DFT results

r²SCAN gives Y2RuGa3 [R-3m] an abs. cross section per particle volume (small sphere in water, 400–700 nm) of 16 μm²/μm³ and an abs. cross section per particle volume (small sphere in water, 700–1350 nm) of 6.0 μm²/μm³.
r²SCAN gives Rh4Cu15Au [P4/mmm] an abs. cross section per particle volume (small sphere in water, 400–700 nm) of 17 μm²/μm³ and an abs. cross section per particle volume (small sphere in water, 700–1350 nm) of 4.4 μm²/μm³.
r²SCAN gives Ca3NiZn [C2/m] an abs. cross section per particle volume (small sphere in water, 400–700 nm) of 32 μm²/μm³ and an abs. cross section per particle volume (small sphere in water, 700–1350 nm) of 5.5 μm²/μm³.
r²SCAN+rVV10 predicts that AgCuSn2Se4 [Fmm2] has an abs. cross section per particle volume (small sphere in water, 400–700 nm) of 13 μm²/μm³ and an abs. cross section per particle volume (small sphere in water, 700–1350 nm) of 4.9 μm²/μm³.